First-principles data

Calculations on Sr3NiIr2O9 in P-3m1 with r²SCAN+U yield a quadrupole coupling size (Ir) of 38.9 MHz and a highest NQR line (Ir) of 19.4 MHz.

Calculations on Ti4IrSb2 in I4/mcm with r2SCAN meta-GGA yield a quadrupole coupling size (Ir) of 314 MHz and a highest NQR line (Ir) of 157 MHz.

With r2SCAN meta-GGA, we obtain for Ca2IrSn8 in P4/mmm a quadrupole coupling size (Ir) of 101 MHz and a highest NQR line (Ir) of 50.6 MHz.

Calculations on SrAu4As2 in P42/mnm with r2SCAN meta-GGA yield a quadrupole coupling size (Au) of 113 MHz and a highest NQR line (Au) of 58.6 MHz.

With r²SCAN+rVV10, we obtain for RbHgBrCl2 in Cmcm a quadrupole coupling size (Hg) of 363 MHz and a highest NQR line (Hg) of 181 MHz.

Calculations on Au2HfIn in P4/mmm with r2SCAN meta-GGA yield a quadrupole coupling size (Hf) of 797 MHz and a highest NQR line (Hf) of 171 MHz.

With r2SCAN meta-GGA, we obtain for ScTa2Pt9 in P4/mmm a quadrupole coupling size (Ta) of 201 MHz and a highest NQR line (Ta) of 43.1 MHz.

With r2SCAN meta-GGA, we obtain for BaOs2Si2 in Fddd a quadrupole coupling size (Os) of 579 MHz and a highest NQR line (Os) of 297 MHz.

With r²SCAN+rVV10, we obtain for Rb2OsCl4F2 in I4/mmm a quadrupole coupling size (Os) of 482 MHz and a highest NQR line (Os) of 241 MHz.

With r2SCAN meta-GGA, we obtain for Mg2AuAl3 in P6_3/mmc a quadrupole coupling size (Au) of 197 MHz and a highest NQR line (Au) of 98.7 MHz.

With r2SCAN meta-GGA, we obtain for CaIr4Ge6 in I-42m a quadrupole coupling size (Ir) of 191 MHz and a highest NQR line (Ir) of 95.8 MHz.

Calculations on La4NiIr in C2/m with r2SCAN meta-GGA yield a quadrupole coupling size (Ir) of 175 MHz and a highest NQR line (Ir) of 89.0 MHz.

Calculations on EuAuP in P6_3/mmc with r2SCAN meta-GGA yield a quadrupole coupling size (Au) of 595 MHz and a highest NQR line (Au) of 298 MHz.

With r2SCAN meta-GGA, we obtain for NaIrIn5 in P4/mmm a quadrupole coupling size (Ir) of 43.3 MHz and a highest NQR line (Ir) of 21.7 MHz.

With r2SCAN meta-GGA, we obtain for Zr2Ir2Ga in C2/c a quadrupole coupling size (Ir) of 646 MHz and a highest NQR line (Ir) of 362 MHz.

With r²SCAN+rVV10, we obtain for LaAuSbS in R-3m a quadrupole coupling size (Au) of 260 MHz and a highest NQR line (Au) of 130 MHz.

Calculations on KAuTe in Pmma with r²SCAN+rVV10 yield a quadrupole coupling size (Au) of 533 MHz and a highest NQR line (Au) of 280 MHz.

With r2SCAN meta-GGA, we obtain for Mg2IrGa6 in P-3m1 a quadrupole coupling size (Ir) of 248 MHz and a highest NQR line (Ir) of 124 MHz.

With r2SCAN meta-GGA, we obtain for MnAu2Zn8 in Immm a quadrupole coupling size (Au) of 175 MHz and a highest NQR line (Au) of 87.8 MHz.

With r2SCAN meta-GGA, we obtain for MgHf2Zn6 in P6/mmm a quadrupole coupling size (Hf) of 1955 MHz, a highest NQR line (Hf) of 419 MHz, a field gradient Vzz (Zn) of -6.67 ×10²¹ V/m², a field gradient's asymmetry (Zn) of 0.47, a quadrupole coupling size (Zn) of 19.7 MHz and a highest NQR line (Zn) of 5.67 MHz.

With r2SCAN meta-GGA, we obtain for MgIr2Ga in P4/mmm a quadrupole coupling size (Ir) of 73.0 MHz and a highest NQR line (Ir) of 37.1 MHz.

With r²SCAN+rVV10, we obtain for RbCeAuTe3 in Cmcm a quadrupole coupling size (Au) of 71.4 MHz and a highest NQR line (Au) of 35.7 MHz.

With r2SCAN meta-GGA, we obtain for LaAuOSe in Cmme a quadrupole coupling size (Au) of 401 MHz and a highest NQR line (Au) of 211 MHz.

With r2SCAN meta-GGA, we obtain for ScIrGe in P-62m a quadrupole coupling size (Ir) of 222 MHz and a highest NQR line (Ir) of 112 MHz.

With r2SCAN meta-GGA, we obtain for LaIrPd in Imma a quadrupole coupling size (Ir) of 453 MHz and a highest NQR line (Ir) of 227 MHz.

Calculations on Ba4ZnN in I41/a with r2SCAN meta-GGA yield a quadrupole coupling size (Zn) of 5.35 MHz, a highest NQR line (Zn) of 1.60 MHz, a field gradient Vzz (N) of 0.94 ×10²¹ V/m², a field gradient's asymmetry (N) of 0.00, a quadrupole coupling size (N) of 0.465 MHz and a highest NQR line (N) of 0.348 MHz.

Calculations on Pt3AuB in C2/m with r2SCAN meta-GGA yield a quadrupole coupling size (B) of 0.360 MHz and a highest NQR line (B) of 0.183 MHz.

Calculations on Na2Hg(SO4)2 in C2/c with r2SCAN meta-GGA yield a quadrupole coupling size (Hg) of 215 MHz and a highest NQR line (Hg) of 111 MHz.

With r2SCAN meta-GGA, we obtain for Sr2Rh3IrGe4 in P-4m2 a quadrupole coupling size (Ir) of 74.4 MHz and a highest NQR line (Ir) of 37.2 MHz.

Calculations on Th2IrBr2 in R-3m with r²SCAN+rVV10 yield a quadrupole coupling size (Ir) of 375 MHz, a highest NQR line (Ir) of 188 MHz, a field gradient Vzz (Br) of -0.60 ×10²¹ V/m², a quadrupole coupling size (Br) of 4.46 MHz and a highest NQR line (Br) of 2.23 MHz.

With r2SCAN meta-GGA, we obtain for Li2AuSn2 in I4_1/amd a quadrupole coupling size (Au) of 7.11 MHz and a highest NQR line (Au) of 3.56 MHz.

With r2SCAN meta-GGA, we obtain for Ta6Nb2Au in C2/m a quadrupole coupling size (Au) of 52.1 MHz and a highest NQR line (Au) of 26.0 MHz.